[r2SCAN ΔSCF on r2SCAN+rVV10 geometries] bare Ir(111) surface, surface Ir atom (bonded to 9 Ir, and to N of the adsorbate; 0.2 Å above the adsorbate-free surface's top heavy atom; one of 2 alike) beside intact adsorbed Ti(NMe2)4, adsorbed at a surface density of 0.98 × 10¹⁴ per cm² (remark: its lab check passed, but had no case like this): Ir 4f7/2 XPS peak position on a Fermi-referenced binding-energy scale calibrated with one measured line = 60.69 eV, E_B(Ir 4f7/2) − E_B(substrate Ir 4f7/2) = -0.12 eV, Ir 4f7/2 initial-state shift vs. the substrate line = -0.24 eV, Ir 4f7/2 final-state shift vs. the substrate line = 0.12 eV